We ran HSE06 ΔSCF on r2SCAN+rVV10 geometries on an N atom (in a molecule with no bond to the surface; bonded to H, C and N; donating an H bond to O) of intact adsorbed 1,2,4-triazole on hydroxylated α-Al2O3(0001) slab carrying 15.3 bridging OH groups per square nanometer of surface (coverage 0.73 per nm²) (remark: not checked against measurements) and found that its core-level N 1s binding-energy shift (relative to N bonded to H, C and N in gaseous triazole) is -2.18 eV.
When a C atom (bonded to H and 2 C) of intact adsorbed acetylacetone (enol) on fluorinated m-HfO2(001) with 7.6 bridging F/nm² (coverage 0.95 per nm²) is calculated with PBEsol ΔSCF on r2SCAN+rVV10 geometries (remark: not checked against measurements; one of several forms of this termination; the surface is metastable, as it has a lower form), the C 1s BE shift (ref. C bound to H and 2 C in Hacac vapor) is 0.55 eV.
We ran binary-encounter-Bethe (BEB) theory on Hartree-Fock orbitals with an ωB97M-V threshold on gaseous SbMe2(NEt2) (name: (diethylamido)dimethylantimony) (remark: not checked against measurements) and found that its total EI cross section (50 eV) is 22.6 Å², its total EI cross section (70 eV) is 23.6 Å², its total EI cross section (100 eV) is 22.8 Å², its total EI cross section (200 eV) is 17.7 Å², its total EI cross section (500 eV) is 10.2 Å² and its total EI cross section (1000 eV) is 6.16 Å².
We ran r²SCAN on P on N's site next to a vacancy of N in wurtzite GaN [P63mc] (net spin 0 μB at charge +1 and 1 μB at charge 0, in a metastable form at charge +1) and found that its configuration coordinate displacement ΔQ for the +1/0 transition is 2.98 amu^½ Å and its max. atomic displacement, +1/0 is 0.19 Å.
We ran HSE on O on N's site with added H near the interface of Al2O3 on GaN(0001) (0.9 Å into the GaN from interface 1, the Ga face, (0001), of GaN against Al2O3) (remark: one site in one model; shallow levels aren't counted) and found that its thermodynamically stable charge state for EF at the GaN valence band maximum is 2 e and its most stable defect charge when the Fermi energy is at the bottom of the GaN conduction band is 0.00 e.
We ran RPBE on Ti substituting for Cu at the Σ5 (310)[001] symmetric tilt grain boundary in fcc Cu (one Ti atom per 0.20 nm² of boundary, pulled along its normal at 0 K with the lateral lattice held, 40-site bicrystal 3.6 Å across at its narrowest with boundaries 12 Å apart, strain counted from the clean bicrystal's length, tension positive) and found that its normal traction at 0% strain is -0.7 GPa, its normal traction at 3% strain is 3.5 GPa, its normal traction at 6% strain is 7.2 GPa, its normal traction at 9% strain is 10.3 GPa, its normal traction at 12% strain is 12.7 GPa and its normal traction at 15% strain is 14.5 GPa.
We ran r2SCAN on HSE06 geometries on a Tc substitutional on In (TcIn) in c-In2O3 (charge +1, spin 3/2, on the In site with 6 O at a mean 2.18 Å, about S6 symmetry, nucleus: O with 4 In at 2.12 to 2.23 Å, 4.08 Å from the atom with the most spin, mean of 6 alike) (remark: in a test radical the isotropic part was over 25% off the all-electron value) and found that its isotropic ¹⁷O HFCC is -2.44 MHz and its A_dip(¹⁷O) (A∥ = A_iso + 2A_dip) is -0.35 MHz.
We ran r²SCAN on an O atom (bonded to 1 In and 2 Ga; 3.54 Å from the defect) at interstitial H (charge +1; as a hydroxyl; nearest metals Ga at 2.4 Å, In at 2.6 Å, Ga at 2.7 Å, Ga at 3.1 Å and Ga at 3.2 Å) in amorphous multicomponent oxide with In, Ga and Zn cations in a mole ratio of 3:2:1 (remark: not checked against measurements; a learned potential made the glass; includes a lasting rearrangement of the glass; without the cell's charged background, about 0.2 eV higher per unit of positive charge; with the core hole its sign may differ) and found that its initial-state O 1s core-level shift (CLS) from the mean O binding energy in the defect-free film is 0.54 eV and its initial-state contribution to the O 1s binding energy shift, referenced to the same atom with no defect present is -0.10 eV.
We ran PBEsol ΔSCF on HSE06 geometries on an added F atom (bonded to 1 Zr at 2.05 Å and 1 Hf at 2.14 Å with an angle of 132°; 0.4 Å into the orthorhombic Hf0.5Zr0.5O2 from the interface) at an O vacancy with added 2 F (charge 0; at the interface) in a stack of orthorhombic Hf0.5Zr0.5O2(100) on amorphous SiO2 (remark: atoms' shifts narrowly missed their lab check; one small model of the interface; the alloy is an ordered stand-in) and found that its core-level F 1s binding energy (from the valence band maximum of orthorhombic Hf0.5Zr0.5O2, calibrated to one measured line) is 683.13 eV.
We ran TASK on a regular germanium-germanium bond close to the Ge(001)/nitrided GeO2 interface (1.1 Å into the Ge from interface 2, at a site bonded to 3 Ge + 1 N) (remark: one site in one model; one charge is only metastable; the same calculation in HSE06 missed its lab check) and found that its (+2/0) charge transition level above the Ge VBM is -0.94 eV.
When Al(CH3CH(CH2)CH3)3 adsorbed on Al/Sc-terminated Al3Sc(111) precovered with 6.9 Cl per nm² (2.03 nm² cell) is calculated with rev-vdW-DF2 (remark: this method missed its lab check on clean surfaces; it binds differently on the clean surface), the adsorption energy difference from the bare surface (positive if weaker) is 0.70 eV.
We ran r2SCAN+rVV10 on a C atom (in C4H10AlO; bonded to 3 H and Al) of reacted AlMe2(OiPr) (split into C4H10AlO (on Al and N) and CH3 (on Al)) on bare AlN(10-10) surface (coverage 0.59 per nm²) (remark: other products may be lower) and found that its minimum C–H bond length is 1.09 Å, its longest C-H bond distance is 1.10 Å, its carbon–aluminum bond length is 1.94 Å and its height h above the top non-H atom of the adsorbate-free slab is 3.2 Å.